Calculated properties

| Formula | System | Theory | Remark | Result |
|---|---|---|---|---|
| hydrogenated amorphous silicon carbide (SiC:H) with 42% H (modelled as Si40C44H60) | reaction Si-Si + CH3OH → Si-OCH3 + H-Si of one molecule with one Si-Si bond, at one 2.38 Å bond picked as typical, with the attacked Si bonded to 3 C and 1 Si, and the leaving Si to 3 C and 1 Si at angles of 97°, 109° and 115° to the bond, in the product | r2SCAN+rVV10 | the glass is a bond-switching model; other bonds change too | Bader charge of the attacked Si 2.84 e; Bader charge of the leaving Si 2.72 e; Bader charge of the molecule's O -1.37 e; Bader charge of the transferred H -0.75 e |
| organosilicate glass (SiCOH) with 25% of its bridges as Si-CH$_{2}$-Si (Si$_{32}$C$_{16}$O$_{48}$H$_{32}$ model) | reaction Si-O + H2S → Si-SH + H-O of one molecule with one Si-O bond, at the TS for cleavage of one typical Si–O bond (length 1.63 Å, Si–O–Si angle 144°, Si center bound to 4 O, departing O to 2 Si) | r2SCAN+rVV10 | the glass is a bond-switching model | Bader charge of the attacked Si 3.15 e; Bader charge of the leaving O -1.48 e; Bader charge of the molecule's S -0.60 e; Bader charge of the transferred H 0.64 e |
| amorphous SiO_x network with stoichiometry x = 1.5 (represented by Si$_{44}$O$_{66}$) | reaction Si-Si + H2 → Si-H + H-Si of one molecule with one Si-Si bond, at one 2.36 Å bond picked for a low transition state and for a low product, with the attacked Si bonded to 2 O and 2 Si, and the leaving Si to 2 O and 2 Si at angles of 100°, 101° and 108° to the bond, at the transition state | r2SCAN+rVV10 | the glass is a bond-switching model; other bonds change too; the highest of 2 saddles | Bader charge of the attacked Si 1.82 e; Bader charge of the leaving Si 1.82 e; Bader charge of the molecule's attacking H -0.69 e; Bader charge of the transferred H -0.46 e |
| TiSi$_{2}$O$_{6}$ in the amorphous state | reaction Si-O + NH3 → Si-NH2 + H-O of one molecule with one Si-O bond, in the product, attacked Si[4O] on a representative 1.6 Å bond, leaving O[1Si, 2Ti] at 100° and 151° to the bond | r2SCAN+rVV10 | a learned potential made the glass; other bonds change too; the attacked bond doesn't fully break | Bader charge of the attacked Si 3.22 e; Bader charge of the leaving O -1.40 e; Bader charge of the molecule's N -1.57 e; Bader charge of the transferred H 0.63 e |